Computed values

| crystal | case | theory | remark | segregation energy from an interstitial site in bulk TaN (negative if bound) (most stable site) [eV] |
|---|---|---|---|---|
| interstitial Cu at the (10-11) twin boundary in WC-type TaN | one solute atom per 0.90 nm² | DFT (r2SCAN) | not checked against measurements | -2.90 |